Calculated properties

the Si (110)/NbGa3 interface was studied in r2SCAN with HSE06 band edges (remark: this method failed its lab check), where its n-SBH equals 0.46 eV and its p-SBH equals 0.66 eV. the GaAs (001)/LaRh3 interface was studied in r2SCAN with HSE06 band edges (remark: this method failed its lab check), where its n-SBH equals 0.60 eV and its p-SBH equals 0.63 eV. Fe (110) in contact with Li3PO4 (110) (lithiophosphate structure) was studied in r2SCAN+rVV10 with HSE06 band edges, where its n-SBH equals 4.07 eV. MoIr3 on Ga2AsP(001) was studied in r2SCAN with HSE06 band edges (remark: this method failed its lab check), where its n-SBH equals 0.91 eV and its p-SBH equals 0.89 eV. Within r2SCAN with HSE06 band edges, the ZnO (10-10)/ZrAg interface (remark: this method failed its lab check) is found to have an n-SBH of -0.26 eV and a p-SBH of 2.75 eV. Within r2SCAN with HSE06 band edges, the 3C-SiC (110)/Er interface (remark: this method failed its lab check; 4f levels left out) is found to have an n-SBH of 0.65 eV and a p-SBH of 1.57 eV. Experimentally, Er on SiC (6H) has a Schottky barrier for electrons of 1.2 eV (single crystal, (0001) face, 298 K, n-type, Si-face, XPS). Within r2SCAN with HSE06 band edges, the O-terminated diamond (001)/YIn3 interface (remark: this method failed its lab check) is found to have an n-SBH of 3.76 eV and a p-SBH of 1.54 eV. the Nd0.7Ta0.3O1.8/GaN heterojunction was studied in r2SCAN with hybrid band edges (remark: a learned potential made the glass; this method failed a lab check: barrier for electrons; 4f levels left out), where its CBO (barrier for electrons) equals 1.706 eV. the InGaP2 (001)/TaGe2 interface was studied in r2SCAN with HSE06 band edges (remark: this method failed a lab check: a barrier's change between two contacts on one III–V crystal; this method failed a lab check: a barrier's change between two nitrides or other such compounds on Si or Ge), where its n-SBH equals 0.88 eV and its p-SBH equals 0.85 eV. the SiGe (110)/TaPt3 interface was studied in r2SCAN with HSE06 band edges (remark: this method failed its lab check), where its n-SBH equals 0.67 eV and its p-SBH equals 0.37 eV. Within r2SCAN with HSE06 band edges, the diamond (110)/ZrCr2 interface (remark: this method failed its lab check) is found to have an n-SBH of 4.00 eV and a p-SBH of 1.30 eV. the GaN (000-1)/TaSi2 interface was studied in r2SCAN with HSE06 band edges (remark: this method failed its lab check), where its n-SBH equals -0.10 eV and its p-SBH equals 3.25 eV.